First-principles data

Within r2SCAN meta-GGA, strontium arsenate (R-3m, rhombohedral) is found to have a formation energy of -2.52 eV/atom. In experiments on Sr3(AsO4)2 (R-3m), the formation enthalpy is -800.7 kcal/mol, or -2.671 eV/atom (single crystal, 298 K).